Computed values

When a free-standing GeO₂(110) thin film (rutile, P42/mnm, 6 cation layers) (2×1, bare, 1 Si for Ge per cell (36 Å²), dopants in the cation layer just beneath the outermost one) is calculated with r2SCAN+rVV10 (remark: not checked against measurements), the effective coordination number averaged over Si sites is 5.9, the average bond length around silicon is 1.806 Å, the average Bader effective charge of Si is 3.26 e and the average bond vector change in regions remote from the dopants is 0.00 Å.